First-principles data

When La2Co3Ga [R-3m] is calculated with DFT (PBEsol), the N(E) within ~0.2 eV of EF is 0.666 states/eV per atom.
We ran hybrid DFT (HSE06) on B11 TiAg (-0.8% uniaxial strain along [110]) and found that its N(E) within ~0.2 eV of EF is 0.283 states/eV per atom, its E_strained − E_unstrained is 0.241 meV/atom and its stress along the uniaxial loading direction (positive for tension) is -0.565 GPa.
When WTi2S2Te4 [P3m1] is calculated with DFT (LDA), the N(E) within ~0.2 eV of EF is 0.610 states/eV per atom.
We ran mTASK on Ba2IrAu [R3m] (-1.2% biaxial strain in the (0001) plane) (remark: doubtful: the average over energy may be far from the value at the Fermi level itself, and can even change the other way) and found that its N(E) within ~0.2 eV of EF is 0.563 states/eV per atom.
We ran DFT (PBEsol) on W6PtRh [P4/mmm] (+2% uniaxial strain along [001], other dimensions held) and found that its N(E) within ~0.2 eV of EF is 0.899 states/eV per atom, its E_strained − E_unstrained is 7.308 meV/atom and its stress along the uniaxial loading direction (positive for tension) is 7.663 GPa.
When PdTe [F-43m] is calculated with HSEsol, the N(E) within ~0.2 eV of EF is 0.625 states/eV per atom, the Fermi-surface average of vF is 9.575 10⁵ m/s and the relative energy vs. the P63/mmc polymorph is 299.6 meV/atom.
We ran DFT (PBEsol) on BaCrS2 [P4/nmm] (+3% biaxial strain in the (001) plane, other dimensions held) and found that its N(E) within ~0.2 eV of EF is 0.162 states/eV per atom, its spin polarization near EF is 78.51 %, its maximum local spin moment is 3.423 μ_B, its spin-orbit-induced magnetic anisotropy energy (positive for an easy axis) is 0.048 meV/atom, its MAE density (easy axis if positive) is 0.314 MJ/m³ and its orbital magnetic moment of the most magnetic element is -0.023 μ_B.
When ordered Ta0.5Nb0.5Se4 [P422] is calculated with TPSS, the N(E) within ~0.2 eV of EF is 0.254 states/eV per atom.